{"formula": "Ge3S3SeSn3Te2", "sg": "P1, no. 1", "case": "P1 ordered phase, 50% dissimilar pairs", "xc": "DFT-HSE06", "remark": "doubtful: it includes the strain energy of another functional's geometry", "total energy with respect to the Cm-ordered phase [meV/atom]": -1.803}
{"formula": "Ge3NiPt2Ti2Zr", "sg": "P1, no. 1", "case": "P1 ordered phase, 50% dissimilar pairs", "xc": "r²SCAN+rVV10", "remark": "doubtful: it includes the strain energy of another functional's geometry", "total energy with respect to the Cm-ordered phase [meV/atom]": -2.562}